Computed values

L12 Pt3Al / CHGNet 0.3.0 (machine-learned potential) (remark: without LO-TO splitting) / highest optical phonon frequency at Γ 194 cm^-1
PtNi5 in P4/mmm, on the lattice of CoNi5 / DFT (r2SCAN) (remark: without LO-TO splitting) / highest optical phonon frequency at Γ 333 cm^-1